DFT results

Task: estimate the MACE-MPA-0 (machine-learned potential) result for KLi2SbS4 (space group I-42m) (+3% shear strain between [110] and [001]).
Answer: strain energy per atom 1.012 meV/atom and shear stress τ 0.431 GPa

Task: estimate the r2SCAN+D3(BJ)+SOC result for InScAl3N5 (space group R3m) (+2.4% uniaxial strain along [0001]).
Answer: strain energy per atom 7.426 meV/atom and uniaxial stress σ (positive in tension) 8.232 GPa

Q: What does vdW-DF3-opt1 give for wolframite indium tantalate (space group P2/c) (biaxially strained by +0.5% in the (001) plane)?
A: The strain energy per atom is 0.397 meV/atom and the ⟨σ∥⟩ (tension positive) is 1.418 GPa.

Q: What does PET-OMat-S+D3(BJ) (machine-learned potential) give for ordered Mg₀.₂Cd₀.₄Hg₀.₄Te (space group R3m) (biaxially strained by -1% in the (0001) plane)?
A: The strain energy per atom is 1.421 meV/atom and the ⟨σ∥⟩ (tension positive) is -0.668 GPa.

Q: What does MACE-MPA-0+D3(BJ) (machine-learned potential) give for Na₂LaBiTeS₃ (space group Pm) (+1% uniaxial deformation along [001], cell otherwise fixed)?
A: The strain energy per atom is 0.595 meV/atom and the uniaxial stress σ (positive in tension) is 0.719 GPa.

Q: What does PET-OMat-S+D3(BJ) (machine-learned potential) give for BaTiNb₂O₈ (space group P-3m1) (under uniaxial strain of -3% in the [11-20] direction)?
A: The strain energy per atom is 3.859 meV/atom and the uniaxial stress σ (positive in tension) is -2.343 GPa.

Q: What does PBEsol give for chalcopyrite silver indium selenide (space group I-42d) (biaxially strained by +0.5% in the (110) plane)?
A: The strain energy per atom is 0.322 meV/atom and the ⟨σ∥⟩ (tension positive) is 0.377 GPa.

Task: estimate the PET-OMat-S (machine-learned potential) result for Ag₂CdSnS₄ (space group Pm) (under uniaxial strain of +4.5% in the [100] direction).
Answer: strain energy per atom 8.829 meV/atom and uniaxial stress σ (positive in tension) 2.506 GPa

Task: estimate the SCAN+rVV10 result for 1T-hafnium diselenide (under uniaxial strain of +1% in the [0001] direction) (remark: doubtful: the pseudopotential, basis or grid may have caused an error).
Answer: strain energy per atom -0.165 meV/atom and uniaxial stress σ (positive in tension) 0.273 GPa

Q: What does r2SCAN give for 2H-copper aluminum oxide (biaxially strained by -0.8% in the (10-10) plane)?
A: The strain energy per atom is 2.034 meV/atom and the ⟨σ∥⟩ (tension positive) is -4.177 GPa.

Task: estimate the Stillinger-Weber (force field) result for ordered Zn₀.₅Hg₀.₅Se₀.₅Te₀.₅ (space group P3m1) (biaxially strained by +3% in the (001) plane).
Answer: strain energy per atom 12.57 meV/atom and ⟨σ∥⟩ (tension positive) 2.439 GPa

Task: estimate the r2SCAN+D3(BJ)-ATM result for YSeO₃F (space group P2₁/m) (under uniaxial strain of -0.75% in the [100] direction).
Answer: strain energy per atom 0.466 meV/atom and uniaxial stress σ (positive in tension) -1.199 GPa